Simulation summary

DFT-LDA run on Al1 Bi1 O3, thin (001)-oriented layer, film thickness ~10 Å, plane indexed on the ordered lattice finished: electron affinity = 4.2 eV
DFT-LDA run on Pt3 S1 Se2 Te3 (No. 8), neutral antisite Se on the Te sublattice (site 1 of 3), supercell size: 27 atoms, reference: pure elements (remark: doubtful: it includes the strain energy of another functional's geometry) finished: formation enthalpy = 0.0 eV
GGA-PBEsol run on ZrTiNbN3 (I4mm), neutral Nb vacancy, 30-atom cell, from the pure elements (remark: doubtful) finished: formation enthalpy = 1.3 eV
HSE run on Ag2MnSiS4 (I-42m) finished: C44 = 23.61 GPa, maximum spin magnetic moment on a single atom = 4.509 μB, ν (Hill average) = 0.357, polycrystalline longitudinal sound velocity = 4.608 km/s, polycrystalline shear wave velocity = 2.175 km/s, θ_D^el = 260.9 K